Calculated properties

* MnNb3S6 [#182], Cr substituting for Mn (CrMn), site fraction 1/4: PBEsol+DMFT largest lasting moment of a d shell in the paramagnet 4.281 μB, largest instantaneous moment of a d shell 4.348 μB